Computed values

| Crystal | Symmetry | System | Theory | Remark | Ionization energy [eV] |
|---|---|---|---|---|---|
| Mg2Te3O8 | C2/c, No. 15 | (110) facet | r²SCAN | - | 6.50 |
| ZnCrO4 | Cmcm, No. 63 | (011) facet, no spin | r²SCAN | - | 7.96 |
| BiScO4 | Cmmm, No. 65 | (010) facet | r²SCAN | - | 7.77 |
| Sr2CaO3 | Fddd, No. 70 | (010) facet | r²SCAN | - | 3.85 |
| Rb3PtO4 | I4/mmm, No. 139 | (001) facet | r²SCAN | - | 2.71 |
| Rb2HgSnSe4 | I-42m | (110) surface | r²SCAN | - | 3.63 |
| Er3B5O12 | Pmna, No. 53 | (001) facet | r²SCAN | 4f levels left out | 6.05 |
| wurtzite-stannite Cu2ZnGeS4 | Pmn21 | (010) surface | r²SCAN | - | 5.06 |
| Ca3HgO4 | Pmmn, No. 59 | (021) facet | r²SCAN | - | 3.62 |
| hexagonal La2O2S | P-3m1, No. 164 | (01-11) facet | r²SCAN | - | 4.99 |
| Cs3BAs2 | C2/c, No. 15 | (11-1) facet | r²SCAN | - | 2.78 |
| BaSn2S3 | P21/m, No. 11 | (10-1) facet | r2SCAN+rVV10 | - | 3.90 |
| Ca2Ni3O8 | C2/m | (31-1) surface, no spin | r2SCAN+U | - | 6.14 |
| CuAl3As2Se2 | P-4m2, No. 115 | (001) facet | r²SCAN | - | 6.00 |
| HfSnTe4 | Cmc21, No. 36 | (010) facet | r2SCAN+rVV10 | - | 4.65 |
| SrMn2F6 | P-31m | (10-11) surface | r2SCAN+U | - | 5.71 |
| Ni5O6 | C2/m, No. 12 | (10-1) facet | r²SCAN | - | 5.28 |
| Y2Hf2O5Se2 | I4/mmm | (001) surface | r²SCAN | - | 6.72 |
| 4H-SrMnO3 | P63/mmc | (10-10) surface | r2SCAN+U | - | 4.79 |
| Na2ZrTeO6 | P21/c, No. 14 | (110) facet | r²SCAN | - | 5.66 |
| ZnNiGeO4 | P4122, No. 91 | (001) facet | r2SCAN+U | - | 5.93 |
| YMoF6 | R-3 | (01-12) surface | r2SCAN+U | - | 6.81 |
| Pb2Ti3O8 | Cmc21, No. 36 | (010) facet | r²SCAN | - | 5.43 |
| MgAl2SiN4 | Pmn21, No. 31 | (110) facet | r²SCAN | - | 5.06 |